Calculated properties

| formula | case | functional | remark | result |
|---|---|---|---|---|
| amorphous InGaZnO_x (In/Ga/Zn molar ratio 2/1/3) | O atom (bonded to 3 In and 1 Ga; to 2 In and 1 Ga without the defect; 2.68 Å from the defect) at an O vacancy holding two H (charge 0; as two H on metals; the missing O was bonded to 1 In, 1 Ga and 2 Zn; nearest metals Ga at 1.9 Å, Zn at 2.1 Å, Zn at 2.1 Å, In at 2.4 Å and Zn at 3.3 Å) | HSE06 on r2SCAN geometries | such values missed their lab check; a learned potential made the glass; the sign means little, as η is near 1 | quadrupole coupling C_Q of ¹⁷O 3.32 MHz |
| 3C-SiC | calcium-for-carbon substitution (Ca_C), each chemical potential set to the energy per atom of the pure element | HSE06 | not checked against measurements | formation energy with Fermi level in mid gap 9.01 eV; most stable charge with Fermi level in mid gap 2 e; formation energy with Fermi level at valence band top (charge +4) 5.37 eV; formation energy with Fermi level at valence band top (charge +3) 5.78 eV; formation energy with Fermi level at valence band top (charge +2) 6.78 eV; formation energy with Fermi level at valence band top (charge +1) 8.31 eV |